A slab cut parallel to the (001) plane of Sb5 Sc4 Ti1 (approx. thickness: 14 Å, orientation: {100} (parent cubic basis), substitution: Zr for outermost Sc) was studied in HSE06, where its electron work function equals 3.80 eV.

Ir1 Sb2(0 1 0) surface [P2_1/c] (9.8 Å thick layer) was studied in PBEsol, where its electron work function equals 4.77 eV.

O1 Si1 Zr3(1 0 0) surface [Cmcm] (3.5 Å thick layer) was studied in HSE12s, where its electron work function equals 3.30 eV.

The (100) surface of V7Pt [I4/mmm] (10.5 Å film) was studied in TASK, where its electron work function equals 4.42 eV.

The (10-10) surface of ZrCoC [P-62m] (10.3 Å film) was studied in r2SCAN, where its electron work function equals 3.36 eV.

Within r2SCAN, Ba1 Ge2 Ni1(11-20) surface [R-3m] (6.1 Å thick layer) is found to have an electron work function of 3.00 eV.

Within vdW-DF, Au2 In3(0001) surface [P6_3/mmc] (6.6 Å thick layer) (remark: doubtful: the k-mesh, or the interpolation on it, may be too coarse) is found to have an electron work function of 3.69 eV.

Within r2SCAN, Co1 Mn2 Zn1(1 1 0) surface [P4mm] (4.0 Å thick layer) is found to have an electron work function of 4.47 eV.

Ce1 Ru1 Sn1(0 0 1) surface [C2/m] (19.2 Å thick layer) was studied in PBEsol, where its electron work function equals 4.15 eV.

Within PBEsol, Co1 Mo1 Ti1 V1(1 1 0) surface [P4mm] (8.5 Å thick layer) is found to have an electron work function of 4.50 eV.

Within mBEEF, the (111) surface of NbRh3 [Pm-3m] (11.1 Å film) is found to have an electron work function of 4.94 eV.

Within r2SCAN+D3(BJ)-ATM, Ga1 Mg4 Sn1(1 0 1) surface [P4/mmm] (15.2 Å thick layer) is found to have an electron work function of 3.66 eV.

Within PBEsol, Ba2 F1 N1(10-10) surface [R-3m] (5.7 Å thick layer) is found to have an electron work function of 2.04 eV.

Ge1 Ni5(1 1 0) surface [Cmme] (8.1 Å thick layer) was studied in PBEsol, where its electron work function equals 5.12 eV.

As1 Te2(0001) surface [P-3m1] (10.9 Å thick layer) was studied in HSE06, where its electron work function equals 5.30 eV.

Ag3 Al3 Co1(11-20) surface [R3m] (4.3 Å thick layer) was studied in r2SCAN, where its electron work function equals 4.36 eV.